r2SCAN+U gives Rb2Ni3RhF12 [R-3m] a first-neighbor distance r(Ni–F) of 1.93 Å, a first-neighbor distance r(Rh–F) of 1.95 Å and a first-neighbor distance r(Rb–F) of 2.98 Å.

r2SCAN+rVV10 predicts that CH6CaN2O10Re2 [P-1] has a first-neighbor distance r(O–H) of 0.97 Å, a first-neighbor distance r(N–H) of 1.01 Å, a first-neighbor distance r(C–O) of 1.27 Å, a first-neighbor distance r(Re–O) of 1.72 Å and a first-neighbor distance r(Ca–O) of 2.36 Å.

r2SCAN meta-GGA gives Rb5IO6 [C2/m] a first-neighbor distance r(I–O) of 1.91 Å and a first-neighbor distance r(Rb–O) of 2.76 Å.

r2SCAN meta-GGA predicts that Nb4SnSiC2 [P-6m2] has a first-neighbor distance r(Nb–C) of 2.20 Å, a first-neighbor distance r(Nb–Si) of 2.65 Å and a first-neighbor distance r(Nb–Sn) of 2.98 Å.